Calculated properties

With r2SCAN+U, we obtain for Th2S3-type Ti2O3 (Pnma) a mean phonon frequency (Ti) of 291 cm-1 and a mean phonon frequency (O) of 467 cm-1.
Calculations on rhombohedral PbMgF₆ (R3̄) with r²SCAN yield a mean phonon frequency (Pb) of 141 cm-1, a mean phonon frequency (Mg) of 336 cm-1 and a mean phonon frequency (F) of 288 cm-1.
Calculations on monoclinic Tl₃Ca₂USe₆ (C2/m) with r2SCAN+rVV10 yield a mean phonon frequency (Tl) of 43 cm-1, a mean phonon frequency (Ca) of 175 cm-1, a mean phonon frequency (U) of 113 cm-1 and a mean phonon frequency (Se) of 123 cm-1.
Calculations on triclinic CrVMoO₇ (P1̄) with r2SCAN+U yield a mean phonon frequency (Cr) of 307 cm-1, a mean phonon frequency (V) of 422 cm-1, a mean phonon frequency (Mo) of 295 cm-1 and a mean phonon frequency (O) of 446 cm-1.
With r²SCAN, we obtain for monoclinic Ag₃P₁₁ (Cm) a mean phonon frequency (Ag) of 83 cm-1 and a mean phonon frequency (P) of 304 cm-1.
Calculations on rhombohedral SrAl₂As₂ (R3̄m) with r2SCAN+rVV10 yield a mean phonon frequency (Sr) of 119 cm-1, a mean phonon frequency (Al) of 266 cm-1 and a mean phonon frequency (As) of 159 cm-1.
With r2SCAN+rVV10, we obtain for triclinic Pt₂VS₆ (P1̄) a mean phonon frequency (Pt) of 148 cm-1, a mean phonon frequency (V) of 207 cm-1 and a mean phonon frequency (S) of 280 cm-1.
Calculations on monoclinic AgZnGaTe₃ (Cm) with r2SCAN+rVV10 yield a mean phonon frequency (Ag) of 83 cm-1, a mean phonon frequency (Zn) of 138 cm-1, a mean phonon frequency (Ga) of 159 cm-1 and a mean phonon frequency (Te) of 114 cm-1.
Calculations on KIn3Cr2O8(OH)6 (R-3m) with r²SCAN yield a mean phonon frequency (K) of 110 cm-1, a mean phonon frequency (In) of 165 cm-1, a mean phonon frequency (Cr) of 447 cm-1, a mean phonon frequency (O) of 427 cm-1 and a mean phonon frequency (H) of 1653 cm-1.
Calculations on trigonal NaNiIO₆ (P312) with r²SCAN yield a mean phonon frequency (Na) of 174 cm-1, a mean phonon frequency (Ni) of 368 cm-1, a mean phonon frequency (I) of 264 cm-1 and a mean phonon frequency (O) of 482 cm-1.
With r2SCAN+U, we obtain for trigonal CoRhAsO₆ (P3̄1c) a mean phonon frequency (Co) of 187 cm-1, a mean phonon frequency (Rh) of 278 cm-1, a mean phonon frequency (As) of 272 cm-1 and a mean phonon frequency (O) of 484 cm-1.
Calculations on NiZrTeO6 (P-31c) with r2SCAN+U yield a mean phonon frequency (Ni) of 165 cm-1, a mean phonon frequency (Zr) of 207 cm-1, a mean phonon frequency (Te) of 252 cm-1 and a mean phonon frequency (O) of 462 cm-1.
Calculations on tetragonal CoNi₈ (I4/mmm) with r²SCAN yield a mean phonon frequency (Co) of 209 cm-1 and a mean phonon frequency (Ni) of 214 cm-1.
With r²SCAN, we obtain for farringtonite (Mg₃(PO₄)₂) a mean phonon frequency (Mg) of 332 cm-1, a mean phonon frequency (P) of 657 cm-1 and a mean phonon frequency (O) of 527 cm-1.
Calculations on tetragonal MnFe₂F₆ (P4₂/mnm) with r2SCAN+U yield a mean phonon frequency (Mn) of 201 cm-1, a mean phonon frequency (Fe) of 214 cm-1 and a mean phonon frequency (F) of 272 cm-1.
Calculations on orthorhombic KTb₂CuS₄ (Cmcm) with r²SCAN yield a mean phonon frequency (K) of 120 cm-1, a mean phonon frequency (Tb) of 108 cm-1, a mean phonon frequency (Cu) of 119 cm-1 and a mean phonon frequency (S) of 235 cm-1.